First-principles data

Calculations on Al12 Sr1 in I4/mmm with r2SCAN yield an electronic DOS in a window of about ±0.4 eV centered on the Fermi energy of 0.395 states/eV per atom.
Calculations on Cs2 F6 K1 Ni1 in Fm$\bar{3}$m with AM05 yield an electronic DOS in a window of about ±0.4 eV centered on the Fermi energy of 0.309 states/eV per atom, a spin polarization near the Fermi level of 80.46 % and a maximum site-projected spin moment of 0.764 μ_B.
With HSE06+D3(BJ), we obtain for neutral $\mathrm{V_{Te}}$ (site 2 of 3) in Hf1 Pt3 Se5 Te3 in P3m1 (supercell of 36 atoms) an electronic DOS in a window of about ±0.4 eV centered on the Fermi energy of 0.286 states/eV per atom.
With HSE06+D3, we obtain for In2 S1 Se1 in P6$_3$mc an atomic volume of 28.6 Å³ per atom.
With r²SCAN+rVV10, we obtain for Co2 Nb1 Sb2 Sc1 in Pmn2$_1$ a formation energy of -0.64 eV per atom.
Calculations on Al4 As3 Ga2 P3 in Pmm2 with HSE06 yield a calculated largest eigenvalue gap in the neighborhood of the Fermi level of 2.015 eV and a calculated energy gap between occupied and unoccupied states of 2.015 eV.
Calculations on CaLa2Zn in Immm with r2SCAN yield an electronic DOS in a window of about ±0.4 eV centered on the Fermi energy of 1.016 states/eV per atom.
With HSE06, we obtain for a neutral Mg vacancy in MgAg2SiS4 in I-42m (32-atom cell) a calculated largest eigenvalue gap in the neighborhood of the Fermi level of 2.014 eV, a calculated energy gap between occupied and unoccupied states of 0.000 eV, a total magnetization of the cell of 2 μ_B and a maximum site-projected spin moment of 0.157 μ_B.
With r2SCAN, we obtain for $\mathrm{Si_{Ga}}$ (site 1 of 3) in Fe1 Ga1 in R$\bar{3}$m (site fraction 1/13) an a-axis lattice constant of 12.42 Å, a unit-cell parameter c of 7.666 Å, an average distance from the impurity site to the 12 nearest atoms of 2.488 Å and a relative change in mean atomic volume of -1.193 %.
With r²SCAN+rVV10, we obtain for a (110)-oriented Cr1 Zn1 Zr2 surface in P4/mmm (4.6 Å thick layer) an electronic DOS in a window of about ±0.2 eV centered on the Fermi energy of 0.758 states/eV per atom, a spin polarization near the Fermi level of -11.50 % and a maximum site-projected spin moment of 3.300 μ_B.
With PBEsol, we obtain for the (10-10) surface of VCu2 in P6/mmm (17.9 Å film) an electronic DOS in a window of about ±0.2 eV centered on the Fermi energy of 0.736 states/eV per atom.
Calculations on Co1 Si4 Ti1 in R$\bar{3}$m with HSE06 yield an electronic DOS in a window of about ±0.2 eV centered on the Fermi energy of 0.228 states/eV per atom.